DFT results

PET-OMat-S (machine-learned potential) gives Hf3Ti3Mo2N8 in P2/m (remark: doubtful: the cell and its end members may not have kept one structure) an excess enthalpy over a mechanical mixture of R-3m Ti3MoN4 and R-3m Hf3MoN4 of 15.81 meV/atom.